Calculated properties

[r2SCAN+rVV10] In5BAs6 (Pm), +2% biaxial strain in the (001) plane: reflectance R at λ = 589 nm = 37.34 %, real part of the complex refractive index at 589 nm = 3.748, Im(ñ) at 589 nm = 1.175, real part of the complex refractive index at 193 nm = 1.185, Im(ñ) at 193 nm = 2.430
[DFT-PBEsol] Ru2PO5 (I41/amd) (remark: doubtful): reflectance R at λ = 589 nm = 36.11 %, real part of the complex refractive index at 589 nm = 2.764
[DFT-r2SCAN] CuAg4Ba2Ge3 (P-4m2): reflectance R at λ = 589 nm = 55.67 %, real part of the complex refractive index at 589 nm = 2.108, Im(ñ) at 589 nm = 3.060, real part of the complex refractive index at 193 nm = 1.229, Im(ñ) at 193 nm = 1.732
[DFT-r2SCAN] ZnMgRh2Ti2 (C2/m): reflectance R at λ = 589 nm = 51.95 %, real part of the complex refractive index at 589 nm = 3.323, Im(ñ) at 589 nm = 2.996, real part of the complex refractive index at 193 nm = 1.123, Im(ñ) at 193 nm = 2.041
[TM] PbCd3S3Se (P4/mmm), on the lattice of Cd3HgS3Se: reflectance R at λ = 589 nm = 37.28 %, real part of the complex refractive index at 589 nm = 3.952, real part of the complex refractive index at 193 nm = 1.402, Im(ñ) at 193 nm = 1.891
[DFT-HSE06] TaCoSr2O6 (Fm-3m): reflectance R at λ = 589 nm = 13.54 %, real part of the complex refractive index at 589 nm = 2.164, Im(ñ) at 589 nm = 0.000, real part of the complex refractive index at 193 nm = 2.711, Im(ñ) at 193 nm = 0.646
[DFT-r2SCAN] HfSn2 (Cmcm), +1.5% shear strain between [001] and [010]: reflectance R at λ = 589 nm = 55.61 %, real part of the complex refractive index at 589 nm = 3.957, Im(ñ) at 589 nm = 3.330, real part of the complex refractive index at 193 nm = 1.048, Im(ñ) at 193 nm = 2.799
[DFT-PBEsol] SnAsTe3 (P21/m): reflectance R at λ = 589 nm = 60.46 %, real part of the complex refractive index at 589 nm = 4.410, Im(ñ) at 589 nm = 3.918, real part of the complex refractive index at 193 nm = 0.846, Im(ñ) at 193 nm = 2.026